- interstitial O in amorphous InGaZnO4 of low density (4.75 g/cm³), at a site where it rests at charge 0 as a peroxide ion, with O bonded to Ga at 1.94 Å, Zn at 2.21 Å, and O bonded to Ga at 2.05 Å, In at 2.21 Å: r²SCAN (remark: a learned potential made the glass; not checked against measurements, and a related check on crystals missed; a single hole may be bound too weakly; one site in one model; includes a lasting rearrangement of the glass) effective correlation energy U -0.04 eV
- monoclinic hafnium oxide, Zr atom occupying a Hf lattice site, charge -1, spin 1/2, about C1 symmetry, nucleus: Zr with 7 O at 2.11 to 2.30 Å, part of the defect and with the most spin: HSE (remark: hardly checked against measurements for such a metal; much of the isotropic part may be the PAW potential's error; the isotropic part is numerically unsure by about 3 MHz; the orbital term is left out, and may be large; the isotropic part lacks core polarization) ⁹¹Zr Fermi contact term A_iso 78.7 MHz
- the gas-phase ion-pair formation e⁻ + allyl → CH2CHCH⁺ (rearranged) + H⁻ + e⁻, parent molecule: allyl radical: PBE0-D3(BJ)//ωB97X-D3(BJ) (remark: not checked against measurements) 0 K thermochemical threshold energy 11.30 eV
- gas-phase dissociation Si(OEt)3 → Si(OEt)2 + OEt: r²SCAN-D4//ωB97X-D3(BJ) (remark: not checked against measurements; a structure keeps a stray imaginary mode) bond cleavage energy at 0 K 2.87 eV
- otherwise hydrogen-terminated Si(001)-2×1 surface, reaction GeH3C4H9(g) → GeH2C4H9* + H* (dissociative adsorption) at the two atoms of one dimer (bare Si and bare Si), lateral cell size 2.36 nm²: HSE06-D3(BJ)//r²SCAN+rVV10 (remark: r2SCAN+rVV10 missed its lab check on barriers) energy barrier relative to the adsorbed reactants 0.23 eV, energy of the transition state with respect to the infinitely separated reactants -0.55 eV, energy barrier in the reverse direction 2.28 eV, effective activation barrier E_eff (maximum height of any state above any preceding state) 0.23 eV
- monolayer of MoS2, then modified (added O: 5.7 per nm²), recoil ejection of MoO6S from the surface, kick along the outward normal to the group MoO6S as a whole, which has 1 Mo-O bond to the surface and whose Mo lies 2.66 Å below the highest atom, 1.40 nm² cell at 0 K, one trajectory after a recoil of 2.389 eV: r²SCAN molecular dynamics (remark: may be off, as the trajectory didn't conserve energy well) maximum substrate atom displacement at the moment of MoO6S escape 0.20 Å
- gaseous CH3CHOCH2CH3: ωB97M-V//ωB97X-D3(BJ) (remark: not checked against measurements; the ion is at best metastable) EA_ad -0.21 eV
- ZrO2:Ca (Pca2₁, 3.12% cation-site substitution, 1.56% of O sites vacant for charge balance), one Zr31CaO63 quasi-random supercell as a single-domain (111) film, equibiaxial strain of +3%, Voigt axes set with 1 on the long axis and 3 on the polarization vector counted from the fluorite structure: GGA-PBEsol (remark: not checked against measurements) stiffness tensor element c44 59 GPa, stiffness tensor element c55 29 GPa, stiffness tensor element c66 65 GPa
- amorphous multicomponent oxide with In, Ga and Zn cations in a mole ratio of 2:1:1, Ga atom (bonded to 4 O at 1.82 to 1.88 Å), quenched structure 4, no defects: r²SCAN with semicore states (remark: such values missed their lab check; a learned potential made the glass) C_Q (e²qQ/h) of ⁷¹Ga 6.3 MHz
- aluminum arsenide (AlAs) [F-43m], Sb_As at the (111) intrinsic stacking fault, defect charge of 0: r²SCAN (remark: not checked against measurements) E_seg at the site nearest the fault plane, negative for binding -0.017 eV, change in fault energy per 1% of sites, estimated for a dilute random solid solution 0.0 mJ/m²
- CH2NC(CH3)NC adsorbed on Rh(111): rev-vdW-DF2 nearest surface Rh distance from adsorbate C 1.97 Å, nearest surface Rh distance from adsorbate N 2.02 Å, maximum C–N bond distance in the adsorbate 1.42 Å, C–C bond distance in the adsorbate 1.49 Å
- amorphous In-Ga-Zn oxide (In:Ga:Zn = 2:1:3), Zn atom (with a share of the trapped electrons; neighbours O at 1.87, 2.19 and 2.22 Å; nearest metal In at 2.46 Å; 2.41 Å from the defect) at an O vacancy holding one H (charge -1; as H on metal; the missing O was bonded to 1 In, 1 Ga and 2 Zn; nearest metals In at 1.9 Å, Ga at 1.9 Å, Zn at 2.4 Å, Zn at 2.4 Å and Zn at 3.4 Å): HSE06 on r²SCAN geometries (remark: such values missed their lab check; a learned potential made the glass; it may ionize in a larger cell; metals trap two of the electrons, and in HSE06 such forms are almost never as stable as charge +1) C_Q(⁶⁷Zn) -40.4 MHz, EFG tensor asymmetry 0.09
- low quartz (silica), pair made of a C atom occupying an O lattice site and a Ga atom occupying a Si lattice site, charge 0, spin 1/2, about C1 symmetry, nucleus: Si with 4 O at 1.61 to 1.64 Å, 2.91 Å from the atom with the most spin: HSE net spin within the atom's Voronoi cell 0.011 electrons, site-projected net spin of s character (PAW sphere) 0.002 electrons, p-orbital spin population in the atom's PAW sphere 0.004 electrons, d contribution to the site's PAW-sphere spin magnetisation 0.004 electrons
- unsupported (001) nanosheet comprising 6 cationic layers of t-Hf0.5Zr0.5O2 (P42/nmc), indexed with a = 3.6 Å, b = 3.6 Å, c = 5.2 Å, alternating Hf/Zr layers, coverage of 1 HCl per 26 Å² surface cell on each side: r²SCAN+rVV10 (remark: not checked against measurements; the film left that phase as it relaxed, and what it became depends on the search; sensitive to the arrangement of H; the k-mesh can miss a band edge) E_vac − E_VBM averaged over both surfaces 7.88 eV, Eea averaged over the two sides 3.95 eV, calculated E_gap (counting any surface states) 3.9 eV
- sapphire (alumina), P atom occupying an Al lattice site, charge -3, spin 1/2, about C1 symmetry, nucleus: O with 4 Al at 1.83 to 2.00 Å, 2.82 Å from the atom with the most spin: HSE (remark: this charge is never the stable one) p-orbital spin population in the atom's PAW sphere 0.027 electrons
- the (32-51) twin boundary in hcp Hf: GGA-PBEsol (remark: not checked against measurements) work of separation per unit area 3.32 J m-2
- gas-phase reaction Bi(OiPr)3 + NH3 → Bi(NH2)(OiPr)2 + iPrOH: CCSD(T)//PBE0-D3(BJ) (remark: not checked against measurements; the barrier from the reactants' complex may be much higher) one-step activation enthalpy at 298 K relative to the separated reactants 49.0 kJ mol⁻¹
- Cu4O3 [Fddd]: r²SCAN+rVV10//rev-vdW-DF2 (remark: not checked against measurements; open d shells are described poorly without a U) harmonic-phonon reaction enthalpy for formation from solid Cu and O2 gas (298 K, 1 bar) -0.662 eV per atom
- gas-phase reaction WCl6 + SiH4 → WHCl5 + SiH3Cl: ωB97M-V//PBE0-D3(BJ) (remark: not checked against measurements) reaction enthalpy ΔHr at T = 298 K -19.6 kJ mol⁻¹, ΔrG (298 K, 1 bar) -34 kJ mol⁻¹, ΔrG (500 K, 1 bar) -44 kJ mol⁻¹, ΔrG (700 K, 1 bar) -54 kJ mol⁻¹
- bond scission in a free TiCl3(OAc) molecule to form TiCl3 and OAc: PBE0-D3(BJ)//ωB97X-D3(BJ) (remark: not checked against measurements) bond cleavage energy at 0 K 3.85 eV
- clean Ru(0001) vs. SiOCH modelled as methylated a-SiO2 with 2.8 Si-CH3/nm² and 1.4 OH/nm², initial uptake of bis(ethylcyclopentadienyl)ruthenium after the inhibitor methoxytrimethylsilane (100 Pa; a layer with a one-molecule gap in each cell wherever it stays), precursor partial pressure 10 Pa: transition-state theory on optB88-vdW//r²SCAN+rVV10 (no better than guessing on published processes) (remark: r2SCAN+rVV10 missed its lab check on sticking probabilities; first steps on ideal surfaces, not a film's selectivity; one patch of a glass that a learned potential made; the limits are for a further step that takes 1 s or no time; the slab may have a lower form; this approach missed its lab check on selectivity; uptake on Ru(0001) is rough; uptake on SiOCH may be too high) lower bound on log10 of the ratio of uptake rates, Ru(0001) to SiOCH, at 150 °C 11.5, upper limit of log10 of the uptake rate on Ru(0001) over that on SiOCH at 150 °C 15.2
- gas-phase reaction SnH3(NiPr2) → SnH4 + iPrN=CMe2: r²SCAN-D4//PBE0-D3(BJ) (remark: not checked against measurements) enthalpy of activation at 298 K (one step) 216.4 kJ mol⁻¹
- bare, unpassivated (110) NiAl, intact adsorbed aniline, surface concentration Γ = 1.08 nm⁻²: r²SCAN on r²SCAN+rVV10 geometries work function after adsorption 3.72 eV
- W (110), bare, TaCl5 adsorbed, slab cell with a surface area of 1.13 nm²: transition-state theory on r²SCAN+rVV10 Arrhenius activation energy of molecular desorption at 250 °C 4.46 eV, log10 of the prefactor of molecular desorption in s⁻¹ at 250 °C 17.6, log10 of the molecular desorption rate constant in s⁻¹ at 150 °C -35.5, log10 of the molecular desorption rate constant in s⁻¹ at 250 °C -25.4, log10 of the molecular desorption rate constant in s⁻¹ at 350 °C -18.5, log10 of the molecular desorption rate constant in s⁻¹ at 450 °C -13.5